Computed values

HSE run on Hf2Rh (Fd-3m), neutral Hf-on-Rh antisite, 24-atom cell, Rh-rich (remark: doubtful: it includes the strain energy of another functional's geometry) finished: formation energy E_f = 3.7 eV
PET-OMat-S (machine-learned potential) run on LaHfP2 (R-3m, no. 166), neutral vacancy on the phosphorus sublattice (V_{P}), vs. pure elements, 28 atoms/cell finished: formation energy E_f = 3.4 eV
MACE-MPA-0+D3(BJ) (machine-learned potential) run on TiSn3S2Se6 (P3m1, no. 156), neutral titanium-on-tin antisite (Ti_{Sn}) (site 2 of 3), vs. pure elements, 36 atoms/cell finished: formation energy E_f = -1.9 eV
r²SCAN run on In4Ga2AlAs7 (Cm, no. 8), neutral native gallium interstitial (Ga_{i}), vs. pure elements, 42 atoms/cell finished: formation energy E_f = 2.6 eV
DFT-LDA run on BaSrMgPd (R3m, no. 160), neutral hydrogen in an interstitial position (H_{i}), vs. pure elements, 28 atoms/cell (remark: doubtful: it includes the strain energy of another functional's geometry) finished: formation energy E_f = -0.7 eV
r2SCAN+D3(BJ) run on ZrSn4S2Se8 (P1, no. 1), neutral vacancy on the selenium sublattice (V_{Se}) (site 2 of 8), vs. pure elements, 30 atoms/cell finished: formation energy E_f = 1.3 eV
r²SCAN run on ordered Sr0.5Ca0.5Ag (Pmma, no. 51), neutral vacancy on the calcium sublattice (V_{Ca}), vs. pure elements, 32 atoms/cell finished: formation energy E_f = 1.9 eV
PET-MAD-S 1.6 (machine-learned potential) run on Ca3La5Se8 (R-3m), neutral Se vacancy (next to 3 Ca and 3 La), 32-atom cell, from the pure elements finished: formation energy E_f = 4.8 eV
mBEEF run on Ca2PbI6 (P-31m), neutral H interstitial, 27-atom cell, from the pure elements (remark: doubtful: it includes the strain energy of another functional's geometry) finished: formation energy E_f = 2.4 eV
GGA-PBEsol run on LaIrSbO6 (P312, no. 149), neutral vacancy on the oxygen sublattice (V_{O}), vs. pure elements, 27 atoms/cell finished: formation energy E_f = 3.3 eV
GGA-PBEsol run on La2PdCu3Ge4 (P-4m2, no. 115), neutral germanium-on-copper antisite (Ge_{Cu}) (5-fold site), vs. pure elements, 30 atoms/cell finished: formation energy E_f = 0.4 eV
r²SCAN run on CaIn2TiO6 (R3, no. 146), neutral titanium-on-indium antisite (Ti_{In}) (site 1 of 2), vs. pure elements, 40 atoms/cell finished: formation energy E_f = -3.4 eV
rVV10 run on Bi3SbS2Te4 (P1, no. 1), neutral vacancy on the bismuth sublattice (V_{Bi}) (next to 4 S and 2 Te), vs. pure elements, 30 atoms/cell finished: formation energy E_f = 2.2 eV
GGA-PBEsol run on ordered In0.6Ga0.4N (R3m, no. 160), neutral gallium-on-indium antisite (Ga_{In}) (site 2 of 3), vs. pure elements, 30 atoms/cell finished: formation energy E_f = -1.2 eV
MACE-MPA-0 (machine-learned potential) run on AuCu4In (F-43m, no. 216), neutral vacancy on the copper sublattice (V_{Cu}), vs. pure elements, 24 atoms/cell finished: formation energy E_f = 0.6 eV
optB88-vdW run on ordered Ga0.25Al0.75P0.25Sb0.75 (R3m, no. 160), neutral vacancy on the gallium sublattice (V_{Ga}), vs. pure elements, 32 atoms/cell (remark: doubtful: it includes the strain energy of another functional's geometry) finished: formation energy E_f = 2.9 eV